DFT results

At the ωB97M-V/C-PCM//B3LYP-D4 level, the wet-etch reaction in which aqueous NH2O⁻ breaks the Ge-Ge bond of germanium modeled as a Ge(GeH3)3-GeH3 cluster (1 M etchant, +3 explicit H2O, direct reaction, no adduct formed) (remark: this method missed its lab check; no saddle was found, so a constrained structure stands in for it) shows a relative Gibbs free energy of TS1 (Ge-O bond making, Ge-Ge bond breaking, 25 °C, separated reactants = 0) of 95.1 kJ mol⁻¹.

At the hybrid DFT (HSE06) level, S_O–Va_O in baddeleyite-type hafnium(IV) oxide (charge -1, spin 1/2, on the O site with 3 Hf at a mean 2.08 Å and the O site with 3 Hf at a mean 2.08 Å, about C1 symmetry, nucleus: Hf with 6 O at 2.03 to 2.30 Å and 1 S at 3.32 Å, 3.87 Å from the atom with the most spin) (remark: hardly checked against measurements for such a metal; this charge is never the stable one; the orbital term is left out, and may be large; the isotropic part lacks core polarization) shows a ¹⁷⁷Hf HFC principal value A_ii (lowest in magnitude) of -27.1 MHz, a ¹⁷⁷Hf HFC principal value A_ii (second largest in magnitude) of -27.6 MHz and a ¹⁷⁷Hf principal hyperfine coupling constant (largest in magnitude) of -30.7 MHz.

According to PBEsol ΔSCF on r2SCAN+rVV10 geometries, a C atom (bonded to 3 H and N; one of 4 alike) of intact adsorbed SiMe2(NMe2)2 on clean bixbyite In2O3(111) surface (coverage = 0.56/nm2) (remark: not checked against measurements) has a C 1s core-level shift with respect to C bound to 3 H and N in gaseous bis(dimethylamino)dimethylsilane of 0.41 eV.

According to optB86b-vdW, a parallel bilayer of Bi2Te3 in AbCaB BcAbC stacking (sites lettered from the bottom, anions in capitals) (remark: not checked against measurements; sensitive to the choice of valence shells) has an energy relative to AbCaB CaBcA stacking of 167.80 meV per unit cell and a spacing of the atomic planes bounding the van der Waals gap of 3.849 angstrom.

At the transition-state theory on PBEsol level, a single ruthenium adatom at the Ni-substituted A step (square microfacet) of Ru(0001), Ni in every third edge site (remark: the same calculation in r2SCAN+rVV10 missed its lab check on barriers; functionals disagree on its spin; the added element's arrangement is assumed) shows a Γ_hop per path for step descent at 25 °C of 0.00014 s⁻¹, a Γ_hop per path for step descent at 100 °C of 0.27 s⁻¹, a Γ_hop per path for step descent at 250 °C of 1500 s⁻¹ and a Γ_hop per path for step descent at 400 °C of 170000 s⁻¹.

According to r2SCAN+rVV10//rev-vdW-DF2, the surface dissociation step RuH(PF3)3* + * → Ru(PF3)3* + H* on Al/Ru-terminated RuAl(110) (remark: the same calculation in rev-vdW-DF2 missed its lab check; the saddle has no imaginary mode on a rigid slab; the slab's lower magnetic state isn't used; the top lies below the separated reactants or products) has a reaction barrier measured from the adsorbed reactant of -0.01 eV.

At the r2SCAN ΔSCF on r2SCAN+rVV10 geometries level, a C atom (bonded to 3 H and C; one of 4 alike) of intact adsorbed SiH2(NEt2)2 on clean Cu(111) (coverage = 0.67/nm2) (remark: not checked against measurements) shows an initial-state part of the C 1s shift (relative to C bonded to 3 H and C in gaseous SiH2(NEt2)2, after adding the adsorbate-free surface's work function) of 1.21 eV.

At the ωB97M-V/C-PCM//B3LYP-D4 level, the aqueous cleavage of the Hf-O bond of Hf(OH)3-OTi(OH)3 (a cluster model of doped or mixed HfO2) by F⁻ (1 M etchant, 3 more waters treated explicitly, bond from the metal to the incoming group forms first) (remark: this method missed its lab check; the metal has fewer neighbors than in many solids, so may react far more easily than its film; the metal may hold too few waters; ωB97M-V's barriers on metals are below measured ones; forms with a further bridge, which can be much lower, were left out) shows a Gibbs free energy barrier at 25 °C (largest rise from the reactants or any preceding minimum) of 66.1 kJ mol⁻¹ and a log10 of the Eyring rate constant per bond (s⁻¹) at 25 °C and 1 M etchant of 1.2.

According to r2SCAN+rVV10, an adsorbed Nb monomer on graphene (not reacted with the substrate) (remark: this method missed its lab check) has an adsorption energy relative to the isolated gas-phase atom (positive = exothermic) of 1.30 eV.

According to DFT (r2SCAN), a Si vacancy near the interface of SiO2 on 4H-SiC(1-100) (1.1 Å into the 4H-SiC from interface 2, at a site bonded to 3 C + 1 O) (remark: one site in one model; shallow levels aren't counted; the defect moves or rebonds away from this site; includes a wider rearrangement of the stack; its rebonding leaves an atom further out short of a bond; a broken-symmetry spin state) has a stable charge state at the VBM of 4H-SiC of 2 e and a thermodynamically stable charge state with the Fermi level at the 4H-SiC CBM of -3 e.

At the DFT (r2SCAN) level, a Ga atom (bonded to 5 O at 1.88 to 2.01 Å) in a-In–Ga–Zn–O with cation ratio In:Ga:Zn = 2:3:1 (defect-free, melt-quenched sample 8) (remark: such values missed their lab check; a learned potential made the glass; the sign means little, as η is near 1) shows a ⁷¹Ga quadrupole coupling constant (C_Q) of 10.0 MHz and a η (EFG) of 0.92.

According to r2SCAN with HSE06 band edges, Au_i in calcium difluoride (CaF2) (Fm-3m) (at the chemical-potential limit giving the lowest formation energy, Δμ(Au) = 0 eV (elemental reference)) (remark: a lower state may be missing; not checked against measurements) has a defect formation energy of the +1 charge state for E_F at the valence band edge of 0.55 eV, a defect formation energy of the 0 charge state for E_F at the valence band edge of 6.31 eV and a formation energy ΔE_f with the Fermi level at the center of the bandgap of 5.27 eV.

At the DFT (r2SCAN) level, a hydroxyl's O at an O vacancy holding two H (charge +2) in a-In–Ga–Zn–O with cation ratio In:Ga:Zn = 1:1:2 (remark: such values missed their lab check; a learned potential made the glass; some sites include a lasting rearrangement of the glass) shows an absolute value of C_Q(¹⁷O), averaged over 8 sites of 5.53 MHz, a smallest absolute ¹⁷O NQCC (C_Q) of 8 oxygen sites of 3.98 MHz, a ¹⁷O NMR quadrupolar coupling magnitude abs(C_Q), highest of 8 sites of 6.79 MHz and a standard deviation (1σ) of the magnitude of the ¹⁷O quadrupolar coupling constant C_Q over 8 sites of 1.04 MHz.

According to transition-state theory on RPBE with r2SCAN+rVV10's prefactor, a lone Co adatom on the Si-alloyed Ta(110) surface, with Si in 25% of top-layer sites (remark: not checked against measurements; the adatom is metastable, as it's lower once it enters or rearranges the surface; probably depends on the cell's size; the added element's arrangement is assumed; the prefactor is assumed, and may be tenfold off) has an exchange rate per path with a surface atom at 25 °C of 25000 s⁻¹, an exchange rate per path with a surface atom at 100 °C of 1.3e+06 s⁻¹, an exchange rate per path with a surface atom at 250 °C of 1.1e+08 s⁻¹ and an exchange rate per path with a surface atom at 400 °C of 1.3e+09 s⁻¹.

At the RPBE level, diffusion of the pair of substitutional C and a vacancy on Si sites in bulk fluorite CoSi2 (remark: not checked against measurements) shows an energy barrier for migration of 1.31 eV.

According to transition-state theory with Eckart tunneling on PBE0-D3(BJ)//ωB97X-D3(BJ), the homogeneous gas reaction in which Pt(CH3)2(CO)2 oxidatively adds CH4 to afford PtH(CH3)3(CO)2 (remark: the same calculation in ωB97M-V missed its lab check on rates; may be far slower at low pressure) has a log10 rate constant (cm3 molecule-1 s-1, 100 °C, high-P limit) of -45.0, a log10 rate constant (cm3 molecule-1 s-1, 200 °C, high-P limit) of -38.2, a log10 rate constant (cm3 molecule-1 s-1, 300 °C, high-P limit) of -33.8 and a log10 rate constant (cm3 molecule-1 s-1, 400 °C, high-P limit) of -30.6.